Crystal	Case	Theory	Pt-Cl bond length (bond that breaks during the reaction) [Å]	Bond order (Mayer) of the Pt–Cl bond broken on going from reactants to products	Si-H bond length (bond that breaks during the reaction) [Å]	Bond order (Mayer) of the Si–H bond broken on going from reactants to products	Distance between the Pt and H atoms that become bonded in the reaction [Å]	Pt-H MBO (bond formed on reaction)
an intermediate of the gas-phase ligand exchange PtHCl(CO)2 + SiH4 → PtH2(CO)2 + SiH3Cl	singlet, whose only reacting bonds are the old Pt-Cl and the new Pt-H	ωB97X-D3(BJ)	2.40	0.61	2.74	0.06	1.57	0.80